DFT results

Within r²SCAN molecular dynamics, one impact of a neutral 5 eV Cl atom on one-layer-thick 2D WS2 (along the surface normal, projectile path 0.49 Å from S at the top and 1.42 Å from W 1.6 Å down from the top, 0 K slab, depths from the highest atom of the host, negative above it) (remark: one trajectory, not a mean) is found to have a slab kinetic energy at 1.3 fs of 0.00 eV, a slab kinetic energy at 13 fs of 0.00 eV, a slab kinetic energy at 24.4 fs of 0.00 eV, a slab kinetic energy at 36.1 fs of 0.10 eV, a slab kinetic energy at 44.6 fs of 1.26 eV and a slab kinetic energy at 70.2 fs of 1.87 eV.
One impact of a neutral 15 eV Ar atom on Cl-covered Si0.5Ge0.5(100)(2×1) (two Cl per dimer, one on each atom) (θi = 0°, aim point 0.1 Å off the centre of the largest gap between the top atoms, impact parameters 1.85 Å to Ge (1.2 Å below the top) and 0.23 Å to Ge (2.5 Å below the top), T = 0 K, depth zero at the host's topmost atom and positive inward) was studied in r²SCAN molecular dynamics (remark: one trajectory, not a mean), where its slab kinetic energy at 245.1 fs equals 2.63 eV, its slab kinetic energy at 287.1 fs equals 3.81 eV and its slab kinetic energy at 371.1 fs equals 3.40 eV.
One impact of a neutral 35 eV Ar atom on HfO2(-111) (monoclinic, clean surface) (normal incidence, aimed 0.1 Å from the highest Hf atom, on a line passing 1.69 Å from O at the top and 0.10 Å from Hf 0.9 Å below the top, slab at 0 K, depth measured below the host's highest atom, negative above it) was studied in r²SCAN molecular dynamics (remark: the total energy wasn't well conserved; one trajectory, not a mean), where its slab kinetic energy at 560.4 fs equals 5.96 eV.
One impact of a neutral 25 eV Ar atom on clean β-Si3N4 (0001) surface after reconstruction (0° off-normal, 0 K slab, initial line of flight 1.78 Å from N (z = 0.8 Å) and 0.46 Å from Si (z = 1.9 Å), depth z positive into the slab from the outermost host atom) was studied in r²SCAN molecular dynamics (remark: one trajectory, not a mean), where its slab kinetic energy at 42.3 fs equals 9.66 eV, its slab kinetic energy at 58.6 fs equals 5.96 eV, its slab kinetic energy at 74.4 fs equals 5.15 eV, its slab kinetic energy at 89.1 fs equals 4.87 eV, its slab kinetic energy at 117 fs equals 7.32 eV and its slab kinetic energy at 130.8 fs equals 8.65 eV.
One impact of a neutral 25 eV Ar atom on one-layer-thick 2D WSe2 (θ = 0°, impact point 0.1 Å from the topmost W, trajectory 1.84 Å and 1.87 Å from two uppermost Se atoms, T = 0 K, depth measured downward from the host's top atom, negative above it) was studied in r²SCAN molecular dynamics (remark: one trajectory, not a mean), where its slab kinetic energy at 45.4 fs equals 8.64 eV, its slab kinetic energy at 63.8 fs equals 7.83 eV, its slab kinetic energy at 77 fs equals 5.91 eV, its slab kinetic energy at 89.3 fs equals 5.29 eV, its slab kinetic energy at 101.4 fs equals 5.28 eV and its slab kinetic energy at 113.5 fs equals 5.39 eV.